Within r2SCAN ΔSCF on r2SCAN+rVV10 geometries, a Si atom (in C5H15N2Si; bonded to 2 N and C, and to O of the surface) of the adsorbed product of the step O-H* + SiMe2(NMe2)2 → O-SiMe(NMe2)2* + CH4 on α-cristobalite SiO$_2$ (101) with silanol number α$_{OH}$ = 4.9 nm⁻² (single silanols) (adsorption density 0.61 nm⁻²) (remark: not checked against measurements; the product may have lower forms) is found to have a XPS chemical shift of Si 2p3/2 relative to silicon bonded to 2 N and 2 C in gaseous BDMADMS of 1.07 eV, an initial-state part of the Si 2p3/2 shift (relative to Si bonded to 2 N and 2 C in gaseous SiMe2(NMe2)2) of 1.53 eV and a final-state (screening) part of the Si 2p3/2 shift (relative to Si bonded to 2 N and 2 C in gaseous SiMe2(NMe2)2) of -0.46 eV.